Calculated properties

scalar-relativistic r2SCAN run on an isolated pair of neutral Ar and I atoms, lowest electronic state found, the interaction energy over the bare nuclei's repulsion (remark: not checked against measurements) finished: ratio of the interatomic potential to the unscreened nuclear Coulomb repulsion at 0.25 Å = 0.180, ratio of the interatomic potential to the unscreened nuclear Coulomb repulsion at 0.3 Å = 0.142, ratio of the interatomic potential to the unscreened nuclear Coulomb repulsion at 0.35 Å = 0.112, ratio of the interatomic potential to the unscreened nuclear Coulomb repulsion at 0.4 Å = 0.0902, ratio of the interatomic potential to the unscreened nuclear Coulomb repulsion at 0.45 Å = 0.0739, ratio of the interatomic potential to the unscreened nuclear Coulomb repulsion at 0.5 Å = 0.0618
scalar-relativistic r2SCAN run on pair of neutral Mg and Tl atoms in vacuum, lowest-energy state found, ratio of the interatomic potential to the unscreened nuclear repulsion (remark: not checked against measurements) finished: ratio of the interatomic potential to the unscreened nuclear Coulomb repulsion at 0.6 Å = 0.0349, ratio of the interatomic potential to the unscreened nuclear Coulomb repulsion at 0.7 Å = 0.0244, ratio of the interatomic potential to the unscreened nuclear Coulomb repulsion at 0.8 Å = 0.0175
scalar-relativistic r2SCAN run on pair of neutral Cu and Lu atoms in vacuum, lowest-energy state found, ratio of the interatomic potential to the unscreened nuclear repulsion (remark: not checked against measurements) finished: ratio of the interatomic potential to the unscreened nuclear Coulomb repulsion at 0.8 Å = 0.0107, ratio of the interatomic potential to the unscreened nuclear Coulomb repulsion at 0.9 Å = 0.00699, ratio of the interatomic potential to the unscreened nuclear Coulomb repulsion at 1 Å = 0.00466, ratio of the interatomic potential to the unscreened nuclear Coulomb repulsion at 1.1 Å = 0.00313, ratio of the interatomic potential to the unscreened nuclear Coulomb repulsion at 1.2 Å = 0.00208, ratio of the interatomic potential to the unscreened nuclear Coulomb repulsion at 1.3 Å = 0.00138
scalar-relativistic r2SCAN run on pair of neutral S and Sc atoms in vacuum, lowest-energy state found, ratio of the interatomic potential to the unscreened nuclear repulsion (remark: not checked against measurements) finished: ratio of the interatomic potential to the unscreened nuclear Coulomb repulsion at 0.45 Å = 0.0947, ratio of the interatomic potential to the unscreened nuclear Coulomb repulsion at 0.5 Å = 0.0791, ratio of the interatomic potential to the unscreened nuclear Coulomb repulsion at 0.6 Å = 0.0574, ratio of the interatomic potential to the unscreened nuclear Coulomb repulsion at 0.7 Å = 0.0433, ratio of the interatomic potential to the unscreened nuclear Coulomb repulsion at 0.8 Å = 0.0319, ratio of the interatomic potential to the unscreened nuclear Coulomb repulsion at 0.9 Å = 0.0223
scalar-relativistic r2SCAN run on pair of neutral Al and Os atoms in vacuum, lowest-energy state found, ratio of the interatomic potential to the unscreened nuclear repulsion (remark: not checked against measurements; lacks spin-orbit coupling, which matters here) finished: ratio of the interatomic potential to the unscreened nuclear Coulomb repulsion at 0.9 Å = 0.0112, ratio of the interatomic potential to the unscreened nuclear Coulomb repulsion at 1 Å = 0.00781, ratio of the interatomic potential to the unscreened nuclear Coulomb repulsion at 1.1 Å = 0.00540, ratio of the interatomic potential to the unscreened nuclear Coulomb repulsion at 1.2 Å = 0.00374, ratio of the interatomic potential to the unscreened nuclear Coulomb repulsion at 1.3 Å = 0.00260, ratio of the interatomic potential to the unscreened nuclear Coulomb repulsion at 1.4 Å = 0.00174
scalar-relativistic r2SCAN run on pair of neutral Lu and Ir atoms in vacuum, lowest-energy state found, ratio of the interatomic potential to the unscreened nuclear repulsion (remark: not checked against measurements) finished: ratio of the interatomic potential to the unscreened nuclear Coulomb repulsion at 1 Å = 0.00337
scalar-relativistic r2SCAN run on an isolated pair of neutral Sc and Au atoms, lowest electronic state found, the interaction energy over the bare nuclei's repulsion (remark: not checked against measurements) finished: ratio of the interatomic potential to the unscreened nuclear Coulomb repulsion at 1.3 Å = 0.00211, ratio of the interatomic potential to the unscreened nuclear Coulomb repulsion at 1.4 Å = 0.00143, ratio of the interatomic potential to the unscreened nuclear Coulomb repulsion at 1.5 Å = 0.000942, ratio of the interatomic potential to the unscreened nuclear Coulomb repulsion at 1.6 Å = 0.000593, ratio of the interatomic potential to the unscreened nuclear Coulomb repulsion at 1.8 Å = 0.000137, ratio of the interatomic potential to the unscreened nuclear Coulomb repulsion at 2 Å = -0.000112
scalar-relativistic r2SCAN run on pair of neutral K and Hf atoms in vacuum, lowest-energy state found, ratio of the interatomic potential to the unscreened nuclear repulsion (remark: not checked against measurements; lacks spin-orbit coupling, which matters here) finished: ratio of the interatomic potential to the unscreened nuclear Coulomb repulsion at 1 Å = 0.00725, ratio of the interatomic potential to the unscreened nuclear Coulomb repulsion at 1.1 Å = 0.00525, ratio of the interatomic potential to the unscreened nuclear Coulomb repulsion at 1.2 Å = 0.00385, ratio of the interatomic potential to the unscreened nuclear Coulomb repulsion at 1.3 Å = 0.00285, ratio of the interatomic potential to the unscreened nuclear Coulomb repulsion at 1.4 Å = 0.00212, ratio of the interatomic potential to the unscreened nuclear Coulomb repulsion at 1.5 Å = 0.00156
scalar-relativistic r2SCAN run on pair of neutral Cu and Re atoms in vacuum, lowest-energy state found, ratio of the interatomic potential to the unscreened nuclear repulsion (remark: not checked against measurements; lacks spin-orbit coupling, which matters here) finished: ratio of the interatomic potential to the unscreened nuclear Coulomb repulsion at 1 Å = 0.00476, ratio of the interatomic potential to the unscreened nuclear Coulomb repulsion at 1.1 Å = 0.00320, ratio of the interatomic potential to the unscreened nuclear Coulomb repulsion at 1.2 Å = 0.00216, ratio of the interatomic potential to the unscreened nuclear Coulomb repulsion at 1.3 Å = 0.00145, ratio of the interatomic potential to the unscreened nuclear Coulomb repulsion at 1.4 Å = 0.000970, ratio of the interatomic potential to the unscreened nuclear Coulomb repulsion at 1.5 Å = 0.000639
scalar-relativistic r2SCAN run on pair of neutral Sc and Zn atoms in vacuum, lowest-energy state found, ratio of the interatomic potential to the unscreened nuclear repulsion (remark: not checked against measurements) finished: ratio of the interatomic potential to the unscreened nuclear Coulomb repulsion at 0.2 Å = 0.255, ratio of the interatomic potential to the unscreened nuclear Coulomb repulsion at 0.25 Å = 0.194, ratio of the interatomic potential to the unscreened nuclear Coulomb repulsion at 0.3 Å = 0.150, ratio of the interatomic potential to the unscreened nuclear Coulomb repulsion at 0.35 Å = 0.119, ratio of the interatomic potential to the unscreened nuclear Coulomb repulsion at 0.4 Å = 0.0967, ratio of the interatomic potential to the unscreened nuclear Coulomb repulsion at 0.45 Å = 0.0792
scalar-relativistic r2SCAN run on pair of neutral Ni and Zr atoms in vacuum, lowest-energy state found, ratio of the interatomic potential to the unscreened nuclear repulsion (remark: not checked against measurements) finished: ratio of the interatomic potential to the unscreened nuclear Coulomb repulsion at 0.25 Å = 0.176, ratio of the interatomic potential to the unscreened nuclear Coulomb repulsion at 0.3 Å = 0.136, ratio of the interatomic potential to the unscreened nuclear Coulomb repulsion at 0.35 Å = 0.106, ratio of the interatomic potential to the unscreened nuclear Coulomb repulsion at 0.4 Å = 0.0845, ratio of the interatomic potential to the unscreened nuclear Coulomb repulsion at 0.45 Å = 0.0678, ratio of the interatomic potential to the unscreened nuclear Coulomb repulsion at 0.5 Å = 0.0550
scalar-relativistic r2SCAN run on pair of neutral Ga and In atoms in vacuum, lowest-energy state found, ratio of the interatomic potential to the unscreened nuclear repulsion (remark: not checked against measurements) finished: ratio of the interatomic potential to the unscreened nuclear Coulomb repulsion at 2.2 Å = -7.52e-05, ratio of the interatomic potential to the unscreened nuclear Coulomb repulsion at 2.4 Å = -0.000140